Calculated properties

With HSE06 hybrid DFT, we obtain for extra H atom at an interstitial site near the amorphous ZrO2/amorphous Al2O3 interface (z = 5.8 Å into a-ZrO2 (z = 0 at interface 2), nearest bonded atoms 1 O at q = +1 and 2 Zr at q = -1) (remark: one site in one model; a metastable level; the H stays a proton, with its electrons on the stack's own atoms; this method missed its lab check) a Fermi level above the amorphous ZrO2 VBM at which charge states 0 and -1 have equal formation energy of 3.41 eV, an E_CBM(a-ZrO2) − ε(0/-1) of 1.66 eV, a Fermi level above the amorphous Al2O3 VBM at which charge states 0 and -1 have equal formation energy of 3.03 eV and an E_CBM(a-Al2O3) − ε(0/-1) of 2.40 eV.